According to r2SCAN+rVV10, a shorted capacitor of wurtzite Al0.67Sc0.33N (0001) between Pt(111) electrodes (8 cation planes thick, ordered alloy with zigzag chains of the rarer cation, fcc Pt strained to fit the film, single domain, with 1/3 O added for each outermost cation at its top interface, polarized toward the top interface, planes counted from the interface that the polarization points away from) (remark: not checked against measurements; an interface reacted) has an average cation charge from Bader analysis in cation layer 7 of 2.23 e and an average cation charge from Bader analysis in cation layer 8 of 2.20 e.